| formula | space group | functional | result | measured |
|---|---|---|---|---|
| ScHf₅ | P-62m | r2SCAN meta-GGA | density of states within about 0.2 eV of the Fermi level 0.618 states/eV per atom; Drude plasma energy (mean over directions) 3.407 eV; Drude plasma energy (in the basal plane) 3.532 eV; Drude plasma energy (along c) 3.140 eV; resistivity times mean free path, ρλ (mean over directions) 18.45 10⁻¹⁶ Ω m²; resistivity times mean free path, ρλ (in the basal plane) 18.26 10⁻¹⁶ Ω m² | - |
| Au₂HgSiSe₄ | I-42m | PET-OMat-S (machine-learned potential) | formation energy -0.14 eV/atom | - |
| CuCrSe₂ (copper chromium diselenide) | R3m | r2SCAN meta-GGA | net magnetic moment 0.75 μB/atom | - |
| Kr | Pm-3n | DFT-LDA | calculated band gap 6.47 eV | Kr (solid, Fm-3m): band gap = 11.61 eV |